DFT results

Compound, System, Functional, Remark, Result
"amorphous SiO2 of ordinary density, built by bond switching", "reaction Si-O + HCl → Si-Cl + H-O of one molecule with one Si-O bond, at one 1.62 Å bond picked for a low transition state, with the attacked Si bonded to 4 O, and the leaving O to 2 Si at an angle of 122° to the bond", PBE0-D3(BJ) on r2SCAN+rVV10 geometries, the glass is a bond-switching model; the attacked bond doesn't fully break, calculated E_LUMO − E_HOMO at Γ for the TS cell 7.27 eV; calculated Γ-point band gap of the product supercell 7.24 eV
"hydrogenated amorphous silicon, with 10% H (modelled as H12Si108)", "reaction Si-H + HBr → Si-Br + H2 of one molecule with one Si-H bond, at one 1.5 Å bond picked as typical, with the attacked Si bonded to H at 1.50, Si at 2.33, Si at 2.35 and Si at 2.48 Å, and the leaving H to 1 Si", PBE0-D3(BJ) on r2SCAN+rVV10 geometries, a learned potential made the glass, calculated zone-centre energy gap of the cell prior to the molecule's arrival 2.23 eV; calculated zone-centre energy gap of the cell before the neighbouring molecule reacts 2.23 eV; calculated E_LUMO − E_HOMO at Γ for the TS cell 2.22 eV; calculated Γ-point band gap of the product supercell 2.21 eV
amorphous La2Si2O7, "reaction La-O + HCl → La-Cl + H-O of one molecule with one La-O bond, at one 2.16 Å bond picked for a low product, with the attacked La bonded to 6 O, and the leaving O to 3 La at angles of 127° and 138° to the bond", PBE0-D3(BJ) on r2SCAN+rVV10 geometries, a learned potential made the glass, calculated zone-centre energy gap of the cell prior to the molecule's arrival 6.68 eV
non-crystalline LaAlO3, "reaction La-O + HBr → La-Br + H-O of one molecule with one La-O bond, for a single typical 2.43 Å bond, target La 8-fold coordinated by O, leaving O 4-fold by La at 103°, 105° and 110° to the bond", PBE0-D3(BJ) on r2SCAN+rVV10 geometries, a learned potential made the glass; the molecule falls apart with no barrier; the attacked bond doesn't fully break, calculated Γ-point band gap of the product supercell 5.97 eV
non-crystalline AlN, "reaction Al-N + H2S → Al-SH + H-N of one molecule with one Al-N bond, scission of a representative 1.87 Å bond, with 4 N around the attacked aluminum and 3 Al around the leaving nitrogen, whose other bonds lie 110° and 114° from it", PBE0-D3(BJ) on r2SCAN+rVV10 geometries, a learned potential made the glass, calculated zone-centre energy gap of the cell prior to the molecule's arrival 4.45 eV
Si52N56H16 model of Si-rich a-SiN:H with 13% hydrogen content, "reaction Si-H + NH3 → Si-NH2 + H2 of one molecule with one Si-H bond, at one 1.48 Å bond picked as typical, with the attacked Si bonded to H at 1.48, N at 1.75, N at 1.77 and Si at 2.41 Å, and the leaving H to 1 Si", r2SCAN+rVV10, the glass is a bond-switching model, calculated zone-centre energy gap of the cell prior to the molecule's arrival 2.65 eV; calculated zone-centre energy gap of the cell before the neighbouring molecule reacts 2.56 eV; calculated E_LUMO − E_HOMO at Γ for the TS cell 2.59 eV; calculated Γ-point band gap of the product supercell 2.66 eV
non-crystalline MgSiO3, "reaction Mg-O + NH3 → Mg-NH2 + H-O of one molecule with one Mg-O bond, for cleavage of one typical Mg–O bond of length 2.09 Å, Mg center bound to 5 O, departing O bound to 1 Si and 3 Mg, angles at O of 91°, 95° and 104° to the bond", PBE0-D3(BJ) on r2SCAN+rVV10 geometries, a learned potential made the glass; a higher saddle may lie on the way, calculated E_LUMO − E_HOMO at Γ for the TS cell 6.03 eV
amorphous Si2N2O, "reaction Si-O + H2S → Si-SH + H-O of one molecule with one Si-O bond, at one 1.64 Å bond picked as typical, with the attacked Si bonded to 1 O and 3 N, and the leaving O to 2 Si at an angle of 133° to the bond", PBE0-D3(BJ) on r2SCAN+rVV10 geometries, a learned potential made the glass, calculated zone-centre energy gap of the cell prior to the molecule's arrival 4.96 eV; calculated zone-centre energy gap of the cell before the neighbouring molecule reacts 5.11 eV
non-crystalline silicon oxycarbide containing 9 atom % C but no H (simulation cell Si42C10O64), "reaction Si-C + CH3OH → Si-OCH3 + H-C of one molecule with one Si-C bond, at a representative 1.92 Å Si–C bond, with the attacked Si coordinated by 2 O and 2 C, and the leaving C by 4 Si at 100°, 110° and 113° to that bond", r2SCAN+rVV10, the glass is a bond-switching model, calculated zone-centre energy gap of the cell prior to the molecule's arrival 5.06 eV; calculated zone-centre energy gap of the cell before the neighbouring molecule reacts 3.98 eV; calculated E_LUMO − E_HOMO at Γ for the TS cell 4.53 eV; calculated Γ-point band gap of the product supercell 4.93 eV
amorphous La2Hf2O7, "reaction La-O + HF → La-F + H-O of one molecule with one La-O bond, at one 2.28 Å bond picked for a low product, with the attacked La bonded to 7 O, and the leaving O to 3 La at angles of 91° and 147° to the bond", PBE0-D3(BJ) on r2SCAN+rVV10 geometries, a learned potential made the glass; the molecule falls apart with no barrier, calculated Γ-point band gap of the product supercell 6.09 eV
non-crystalline Hf2Si2O5N2, "reaction Si-O + HCl → Si-Cl + H-O of one molecule with one Si-O bond, representative scissile bond of 1.67 Å, attacked Si center bearing 2 O and 2 N, departing O 2-fold coordinated by Si with a bond angle of 129°", PBE0-D3(BJ) on r2SCAN+rVV10 geometries, a learned potential made the glass; the highest of 2 saddles, calculated E_LUMO − E_HOMO at Γ for the TS cell 4.76 eV
organosilicate glass (SiCOH) with one methyl group to three Si (modelled as Si30C10O55H30), "reaction Si-O + H2S → Si-SH + H-O of one molecule with one Si-O bond, at one 1.62 Å bond picked for a low transition state, with the attacked Si bonded to 4 O, and the leaving O to 2 Si at an angle of 122° to the bond", PBE0-D3(BJ) on r2SCAN+rVV10 geometries, the glass is a bond-switching model, calculated zone-centre energy gap of the cell prior to the molecule's arrival 8.08 eV; calculated zone-centre energy gap of the cell before the neighbouring molecule reacts 6.43 eV; calculated E_LUMO − E_HOMO at Γ for the TS cell 7.49 eV; calculated Γ-point band gap of the product supercell 6.76 eV
non-crystalline In2O3, "reaction In-O + NH3 → In-NH2 + H-O of one molecule with one In-O bond, for a single typical 2.15 Å bond, target In 5-fold coordinated by O, leaving O 4-fold by In at 99°, 102° and 107° to the bond", PBE0-D3(BJ) on r2SCAN+rVV10 geometries, a learned potential made the glass, calculated zone-centre energy gap of the cell prior to the molecule's arrival 2.91 eV; calculated zone-centre energy gap of the cell before the neighbouring molecule reacts 2.60 eV
non-crystalline sp² BN, "reaction B-N + HBr → B-Br + H-N of one molecule with one B-N bond, scission of a representative 1.48 Å bond, with 3 N around the attacked boron and 3 B around the leaving nitrogen, whose other bonds lie 105° and 108° from it", PBE0-D3(BJ) on r2SCAN+rVV10 geometries, the glass is a bond-switching model; the highest of 3 saddles, calculated E_LUMO − E_HOMO at Γ for the TS cell 4.33 eV
amorphous TiO2, "reaction Ti-O + HCl → Ti-Cl + H-O of one molecule with one Ti-O bond, at one 1.92 Å bond picked for a low transition state, with the attacked Ti bonded to 5 O, and the leaving O to 3 Ti at angles of 101° and 131° to the bond", PBE0-D3(BJ) on r2SCAN+rVV10 geometries, a learned potential made the glass, calculated zone-centre energy gap of the cell prior to the molecule's arrival 4.97 eV; calculated zone-centre energy gap of the cell before the neighbouring molecule reacts 4.93 eV
hydrogenated amorphous SiC with 42 atomic percent hydrogen (simulated as Si40C44H60), "reaction Si-C + HBr → Si-Br + H-C of one molecule with one Si-C bond, at one 1.88 Å bond picked as typical, with the attacked Si bonded to 3 C and 1 Si, and the leaving C to 2 H and 2 Si at angles of 101°, 113° and 116° to the bond", PBE0-D3(BJ) on r2SCAN+rVV10 geometries, the glass is a bond-switching model, calculated zone-centre energy gap of the cell prior to the molecule's arrival 4.57 eV; calculated zone-centre energy gap of the cell before the neighbouring molecule reacts 4.48 eV; calculated Γ-point band gap of the product supercell 4.54 eV